First-principles data

With PBE0-D3(BJ), we obtain for the gas-phase reaction WF5 → WF4 + F a length of the W-F bond to the dissociating ligand before dissociation of 1.882 Å, a total Wiberg-Mayer bond index to the leaving ligand of 0.73, a relaxed stretching force constant of the bond being broken of 450 N/m, a total Bader charge of the departing ligand in the reactant complex of -0.65 e and a De to unrelaxed fragments of 584 kJ mol⁻¹.

Calculations on the gas-phase reaction WF6 → WF5 + F with PBE0-D3(BJ) yield a length of the W-F bond to the dissociating ligand before dissociation of 1.831 Å, a total Wiberg-Mayer bond index to the leaving ligand of 0.82, a relaxed stretching force constant of the bond being broken of 517 N/m, a total Bader charge of the departing ligand in the reactant complex of -0.59 e and a De to unrelaxed fragments of 584 kJ mol⁻¹.

Calculations on the gas-phase reaction WOF4 → WOF3 + F with PBE0-D3(BJ) yield a length of the W-F bond to the dissociating ligand before dissociation of 1.843 Å, a total Wiberg-Mayer bond index to the leaving ligand of 0.77, a relaxed stretching force constant of the bond being broken of 486 N/m, a total Bader charge of the departing ligand in the reactant complex of -0.62 e and a De to unrelaxed fragments of 599 kJ mol⁻¹.

Calculations on the gas-phase reaction WF3 → WF2 + F with PBE0-D3(BJ) yield a length of the W-F bond to the dissociating ligand before dissociation of 1.859 Å, a total Wiberg-Mayer bond index to the leaving ligand of 0.81, a relaxed stretching force constant of the bond being broken of 470 N/m, a total Bader charge of the departing ligand in the reactant complex of -0.67 e and a De to unrelaxed fragments of 614 kJ mol⁻¹.